DFT results

When monoclinic (P21/c) ZrO2 with Gd on 6.25% and Sc on 6.25% of cation sites and compensating vacancies on 3.12% of O sites (zero external stress, random alloy modelled by one Zr28Gd2Sc2O62 SQS) is calculated with r2SCAN+rVV10 (remark: not checked against measurements; a more distorted form of the stress-free polar phase is lower), the energy relative to the polar Pca21 phase is -23.0 meV per formula unit.

We ran DFT (r2SCAN) on HfO2 in the orthorhombic Pbcn structure with 6.25% Te substitution on the cation sublattice (zero external stress, random alloy modelled by one Hf30Te2O64 SQS) (remark: not checked against measurements) and found that its energy relative to the polar Pca21 phase is 32.4 meV per formula unit.

When antipolar orthorhombic (Pbca) HfO2 with In on 12.5% of the cation sites and Nb on 12.5% of the cation sites (stress-free, one quasi-random Hf24In4Nb4O64 cell) is calculated with HSE06 on r2SCAN+rVV10 geometries (remark: not checked against measurements), the energy relative to the polar Pca21 phase is -7.6 meV per formula unit.

We ran r2SCAN+rVV10 on Ce-doped antipolar orthorhombic Pbca HfO2 with 12.5% of the cation sites occupied by Ce (zero external stress, random alloy modelled by one Hf28Ce4O64 SQS) (remark: not checked against measurements) and found that its energy relative to the polar Pca21 phase is -9.1 meV per formula unit.

We ran r2SCAN+rVV10 on tetragonal (P42/nmc) HfO2 with Ce on 6.25% of the cation sites, with the dopants filling adjacent cation planes in turn, normal to the polar phase's b axis (stress-free, Hf30Ce2O64 cell) (remark: this method missed its lab check) and found that its energy relative to the polar Pca21 phase is 69.5 meV per formula unit.

We ran HSE06 on r2SCAN+rVV10 geometries on Al-Ta co-doped m-HfO2 (P21/c), 3.12 cat% Al and 3.12 cat% Ta (zero external stress, random alloy modelled by one Hf30AlTaO64 SQS) (remark: not checked against measurements) and found that its energy relative to the polar Pca21 phase is -72.4 meV per formula unit.

When antipolar orthorhombic (Pbca) ZrO2 with Si on 6.25% of the cation sites, with the dopants filling adjacent cation planes in turn, normal to the polar phase's c axis (no external stress, supercell composition Zr30Si2O64) is calculated with r2SCAN+rVV10 (remark: not checked against measurements), the energy relative to the polar Pca21 phase is -0.3 meV per formula unit.

When tetragonal (P42/nmc) ZrO2 with La on 6.25% of the cation sites, Y on 6.25% of the cation sites and compensating vacancies on 3.12% of the O sites (stress-free, one quasi-random Zr28La2Y2O62 cell) is calculated with DFT-PBEsol (remark: the same calculation in r2SCAN+rVV10 missed its lab check; the polar phase is strongly distorted), the energy relative to the polar Pca21 phase is -31.7 meV per formula unit.